Simulation summary

Crystal; Space group; Method; Work function of the most stable termination of the lowest-energy surface [eV]
LaAc2GaN3; P21; r²SCAN; 1.41